[r2SCAN meta-GGA] Pd6AgAl2 in Fmmm, on the lattice of Pd6CuAl2: bulk modulus = 211 GPa
[DFT (PBEsol)] Ti₃Ru₂Al in P4/mmm, using the Ti₃Cu₂Al cell parameters: bulk modulus = 186 GPa
[DFT (PBEsol)] MnAgCuAl in F-43m: bulk modulus = 127 GPa
[r2SCAN+D3(BJ)] Br in P21/c: bulk modulus = 12 GPa [measured: Br (solid, Cmce): bulk modulus 14.3 GPa]